| formula | symmetry | case | functional | remark | result |
|---|---|---|---|---|---|
| hydrogen-passivated Si(100)-2×1 surface with a single H on every dimer atom | - | C atom (in C3H8N; bonded to 2 H, N and C) of the adsorbed product of the step Si-H* + Hf(NEtMe)4 → Si-NEtMe* + HfH(NEtMe)3, surface coverage 0.85 nm⁻² | r²SCAN ΔSCF on r²SCAN+rVV10 geometries | not checked against measurements; the product may have lower forms | carbon 1s core-electron binding energy shift (ΔCEBE) from C bonded to 2 H, N and C in gaseous tetrakis(ethylmethylamino)hafnium -0.68 eV; initial-state part of the C 1s shift (relative to C bonded to 2 H, N and C in gaseous Hf(NEtMe)4) 0.73 eV; final-state (screening) part of the C 1s shift (relative to C bonded to 2 H, N and C in gaseous Hf(NEtMe)4) -1.41 eV |
| Al₃Sc | - | [112̄]-oriented open step edge on the (111) face, L12 structure, unreconstructed, one layer high, from the vicinal (243) surface with terraces 8.6 Å wide, lowest-energy edge termination in PBEsol at midway chemical potentials, whose least coordinated atom is Sc with 6 neighbours, with 0.33 more Sc atoms per period than the crystal and its terraces would have, mean over the Sc atoms with 9 neighbours within 3.46 Å | DFT-PBEsol | - | displacement Δz from the ideal bulk site along the outward normal of the vicinal surface -0.02 angstrom; mean bond strain with respect to the bulk crystal -0.7 %; centre of the occupied d band (εd − EF) -1.46 eV |
| OH-terminated amorphous Al₂O₃ (7.2 OH nm⁻²) | - | reaction [C6H6N]* + HfCl4 → Cl* + [C6H6N]HfCl3 at a full inhibitor layer of aniline (bound by aniline + OH* → C6H6N* + H2O; 4.5 per nm²), slab cell with a surface area of 1.11 nm² | HSE06-D3(BJ)//r²SCAN+rVV10 | not checked against measurements; one patch of a glass that a learned potential made; the slab has a lower form | overall reaction energy, separated reactants to separated products 0.54 eV |
| gas-phase dissociation Ge(iPr)Cl3 → GeCl3 + iPr | - | - | ωB97M-V//ωB97X-D3(BJ) | not checked against measurements | 0 K bond dissociation energy 3.14 eV |
| gas-phase reaction VOCl3 + NH3 → VOCl2(NH2) + HCl | - | - | CCSD(T)//PBE0-D3(BJ) | not checked against measurements | ΔH_rxn at 298 K 18.3 kJ mol⁻¹ |
| hydroxylated MgO(111) with 13.1 bridging OH per nm² | - | reaction O-H* + Hf(NMe2)4 → O-Hf(NMe2)3* + HNMe2 (first ligand exchange), lateral cell area of 0.91 nm² | ωB97M-V//r²SCAN+rVV10 | not checked against measurements | adsorption energy before reaction, E(adsorbed) − E(separated) -1.11 eV; reaction energy ΔE, separated reactants → separated products -2.16 eV; best-site reaction energy including product desorption, from separated reactants to separated products (best of the sites found) -2.21 eV; ΔE_rxn from the separated reactants to the adsorbed products, prior to desorption -2.10 eV |
| LuCoGa₅ | P4/mmm | r²SCAN geometry | LAK + Boltzmann transport with a constant relaxation time | the same calculation in r2SCAN missed its lab check on Hall coefficients for a constant mean free path; the mean Hall coefficient's sign depends on the scattering that is assumed | weak-field ordinary Hall coefficient at 295 K with the magnetic field along the a axis 1.30 ×10⁻¹⁰ m³/C; ordinary weak-field Hall coefficient at 295 K with the field along the c axis (negative for electron-like carriers) -2.52 ×10⁻¹⁰ m³/C; directional mean of the ordinary Hall coefficient for ωcτ ≪ 1 at 295 K (RH < 0 for electrons) 0.028 ×10⁻¹⁰ m³/C |
| Langmuir–Hinshelwood reaction Al(CH₃)₂Cl* + Ti(N(CH₃)₂)2Cl₂* → Al(CH₃)₂Cl₂* + Ti(N(CH₃)₂)2Cl* on the Al-terminated (110) facet of γ-phase TiAl | - | - | r²SCAN+rVV10//rev-vdW-DF2 | this method puts whole depositions too far uphill; the slab's lower magnetic state isn't used | energy of reaction with all species adsorbed separately 0.40 eV |
| amorphous Ga₂O₃ | - | Ga atom (with a share of the trapped electrons; neighbours O at 1.89, 1.95 and 1.96 Å; nearest metal Ga at 2.42 Å; 3.6 Å from the defect) at interstitial H (charge -1; as a hydroxyl; nearest metals Ga at 2.6 Å, Ga at 2.6 Å, Ga at 2.8 Å, Ga at 2.9 Å and Ga at 3.1 Å) | DFT-r2SCAN | not checked against measurements; a learned potential made the glass; metals trap two of the electrons, and in HSE06 such forms are almost never as stable as charge +1; includes a lasting rearrangement of the glass; without the cell's charged background, about 0.2 eV higher per unit of positive charge; with the core hole its sign may differ | Ga 1s binding energy shift in the initial-state approximation, relative to the Ga mean in the pristine film -0.45 eV; ΔEB(Ga 1s, initial state) with respect to the same site in the defect-free cell -0.12 eV |
| the product complex of the gas-phase ligand exchange GeCl4 + Al(C2H5)3 → GeCl3CH2CH3 + Al(C2H5)2Cl | - | singlet | ωB97X-D3(BJ) | - | Al-Cl bond distance (bond that forms during the reaction) 2.15 angstrom; Mayer bond order of the Al–Cl bond formed in the reaction 0.98 |
| monoclinic (P21/c) ZrO2 with Ti on 6.25% of the cation sites | - | stress-free, one quasi-random Zr30Ti2O64 cell | r²SCAN+rVV10 | - | unit-cell angle β 99.2 deg; cell volume divided by the number of cation sites 34.71 Å^3 |
| initially clean Al(110) after adsorption of 1.1 Br atoms per nm² | - | A = 0.90 nm² per surface cell | r²SCAN+rVV10 | from a provisional projection | ICOHP_avg,before of retained Al–Al back bonds for surface Al that ends up bonded to 1 added Br -2.21 eV; mean ICOHP of the intact Al–Al back bonds after modification, for surface Al bonded to 1 added Br -1.93 eV |
| 4H-SiC | P63mc | F on C's site, 4H polytype, charge 0, spin 1/2, on the quasi-cubic site of C, about Cs symmetry, nucleus: Si with 4 C at 1.87 to 1.89 Å, 3.33 Å from the atom with the most spin | DD-PBE0 on HSE06 geometries | - | site spin magnetisation (Voronoi-cell integration) 0.019 electrons |
| amorphous Ga-Zn oxide (Ga:Zn = 2:1) | - | O atom (bonded to 3 Ga; 3.87 Å from the defect) at interstitial H (charge +1; as a hydroxyl; nearest metals Ga at 2.4 Å, Zn at 2.5 Å, Zn at 2.5 Å, Ga at 2.7 Å and Ga at 2.8 Å) | LAK on r²SCAN geometries | such values missed their lab check; a learned potential made the glass | ¹⁷O quadrupole coupling constant (C_Q) 4.02 MHz |
| amorphous SiO2 with 4.1 Si-CH3 per nm² | - | band of the symmetric C-H stretch of CH3 bonded to Si (6 modes per cell), A_cell = 1.5 nm² | DFT-PBEsol | such values missed their lab check in r2SCAN+rVV10; one small patch, and a learned potential made the glass | mean harmonic wavenumber weighted by IR intensity 2969 cm⁻¹ |
| bare m-HfO₂(1̄11) surface | - | ordered monolayer of the phosphonic acid C8H19O3P (R-PO(OH)2 → RPO3H* + H*, R = octyl, H* on a surface anion) | r²SCAN+rVV10 on rev-vdW-DF2 geometries | this kind of calculation missed its lab check; at one density or more, a proton has passed between the heads, so the equation gives their average form; at one density or more, protons moved, so the layer isn't quite the equation's product | more stable of the coverages 2.29 and 4.58 by energy per molecule 2.29 molecules/nm² |